* zinc-blende SiC, Co atom occupying a Si lattice site (Co(Si)), 3C polytype, charge 0, spin 1/2, about Cs symmetry, nucleus: Si with 4 C at 1.86 to 1.89 Å, 3.13 Å from the atom with the most spin: HSE (remark: the isotropic part lacks core polarization) isotropic part of the ²⁹Si hyperfine tensor -22.9 MHz, ²⁹Si anisotropic HFCC A_aniso (A∥ = A_iso + 2A_aniso) -1.70 MHz
* diamond cubic Si, complex of a Na interstitial and Au on a lattice site (Naᵢ–Au(Si)), charge -1, spin 1/2, about C1 symmetry, nucleus: Si with 4 Si at 2.35 to 2.36 Å, 5.89 Å from the atom with the most spin: HSE (remark: the isotropic part lacks core polarization) isotropic part of the ²⁹Si hyperfine tensor -22.2 MHz, ²⁹Si anisotropic HFCC A_aniso (A∥ = A_iso + 2A_aniso) -3.71 MHz